{"formula": "ordered PbHf₀.₅Ti₀.₅Se₃", "sg": "No. 2", "xc": "DFT-PBEsol", "average volume per atom [Å³ per atom]": 25.4}
{"formula": "ordered Mg₀.₄Zn₀.₆Se₀.₄Te₀.₆", "sg": "No. 160", "xc": "DFT (LDA)", "average volume per atom [Å³ per atom]": 27.0}
{"formula": "HgPb₄STe₄", "sg": "No. 160", "xc": "DFT (r2SCAN)", "enthalpy of formation [eV/atom]": -0.42}
{"formula": "La3FeBi", "sg": "R3m", "case": "+1% biaxial strain in the (0001) plane", "xc": "MACE-MPA-0 (machine-learned potential)", "wavenumber of the lowest-lying optical phonon at the Brillouin zone centre (negative if imaginary) [cm⁻¹]": 25.01}
{"formula": "SrMg2BiSb", "sg": "Cmcm", "xc": "DFT (r2SCAN)", "enthalpy of formation [eV/atom]": -0.73}
{"formula": "Pt₂CsSe₃", "sg": "No. 166", "xc": "DFT-PBEsol", "wavenumber of the lowest-lying optical phonon at the Brillouin zone centre (negative if imaginary) [cm⁻¹]": 34.38, "average κ_L at 300 K [W/m-K]": 1.713, "lattice thermal conductivity perpendicular to the c axis at 300 K [W/m-K]": 2.401, "κ_L along the c axis at 300 K [W/m-K]": 0.337, "isotopically pure lattice thermal conductivity κ_pure at 300 K, averaged over x, y and z [W/m-K]": 1.778}
{"formula": "Ga₂Ni₃W", "sg": "No. 123", "xc": "PET-OMat-S (machine-learned potential)", "Hill-averaged shear modulus G_H [GPa]": 46.68, "Hill-averaged Young's modulus [GPa]": 128.8, "single-crystal elastic constant C11 [GPa]": 240.1, "single-crystal elastic constant C12 [GPa]": 136.6, "single-crystal elastic constant C13 [GPa]": 170.8, "single-crystal elastic constant C33 [GPa]": 179.6}
{"formula": "Co2Al3", "sg": "P-3m1", "xc": "EAM (force field)", "average volume per atom [Å³ per atom]": 15.5}
{"formula": "Co₂WTa₃", "sg": "No. 42", "case": "ε_biax = +0.75% in the (001) plane", "xc": "hybrid DFT (HSE06)", "remark": "without LO-TO splitting", "ω_max(Γ) [cm⁻¹]": 352}
{"formula": "TaPd2", "sg": "I4/mmm", "xc": "DFT-PBEsol", "remark": "without LO-TO splitting", "ω_max(Γ) [cm⁻¹]": 218}
{"formula": "ordered In₀.₅Al₀.₅Se", "sg": "No. 9", "xc": "DFT (r2SCAN)", "average high-frequency dielectric constant": 7.880, "static refractive index n(0) averaged over directions": 2.807}
{"formula": "GaNbO4", "sg": "P2/c", "xc": "PET-MAD-S 1.6 (machine-learned potential)", "θ_D from elastic constants [K]": 546.0}
{"formula": "CuPdLa₂Ge₂", "sg": "No. 187", "case": "uniaxial strain ∥ [1-100]: +2.4%", "xc": "DFT (LDA)", "DOS within ~0.2 eV of E_F [states/eV per atom]": 0.656}
{"formula": "SnCl₃Br", "sg": "No. 31", "case": "at a pressure of 1.5 GPa", "xc": "r2SCAN+D3(BJ)", "remark": "without LO-TO splitting", "ω_max(Γ) [cm⁻¹]": 391}
{"formula": "spinel zinc gallium oxide", "sg": "No. 227", "case": "uniaxial strain ∥ [111]: -1.5%", "xc": "LC-ωPBE", "computed smallest valence-to-conduction band gap at the same k-point [eV]": 10.09}
{"formula": "Au₅Os", "sg": "No. 65", "xc": "MACE-MPA-0 (machine-learned potential)", "enthalpy of formation [eV/atom]": 0.44}
{"formula": "TaTiSb", "sg": "No. 139", "xc": "SevenNet-0 (machine-learned potential)", "remark": "without LO-TO splitting", "ω_max(Γ) [cm⁻¹]": 191}
{"formula": "CuNb₂Ge", "sg": "No. 123", "xc": "HSEsol", "wavenumber of the lowest-lying optical phonon at the Brillouin zone centre (negative if imaginary) [cm⁻¹]": 136.6}
{"formula": "Al₂PtHf₆", "sg": "No. 189", "case": "ε_biax = -3% in the (11-20) plane", "xc": "vdW-DF-cx", "DOS within ~0.2 eV of E_F [states/eV per atom]": 0.835, "elastic strain energy [meV per atom]": 26.49, "half-trace of the in-plane stress tensor (compression negative) [GPa]": -7.301}
{"formula": "ordered Mg₀.₂Zn₀.₈Se₀.₄Te₀.₆", "sg": "No. 160", "xc": "DFT (r2SCAN)", "remark": "without LO-TO splitting", "ω_max(Γ) [cm⁻¹]": 279}
{"formula": "NbYSe₄", "sg": "No. 15", "xc": "hybrid DFT (HSE06)", "computed smallest valence-to-conduction band gap at the same k-point [eV]": 0.683}
{"formula": "Mo₂YLaN₆", "sg": "No. 38", "case": "biaxially strained by -2.25% in the (010) plane, cell otherwise fixed", "xc": "DFT-PBEsol", "remark": "without LO-TO splitting", "ω_max(Γ) [cm⁻¹]": 944}
{"formula": "AuW", "sg": "No. 67", "xc": "hybrid DFT (HSE06)", "wavenumber of the lowest-lying optical phonon at the Brillouin zone centre (negative if imaginary) [cm⁻¹]": -35.43}
{"formula": "Zn₂Sr", "sg": "No. 141", "xc": "hybrid DFT (HSE06)", "enthalpy of formation [eV/atom]": -0.20}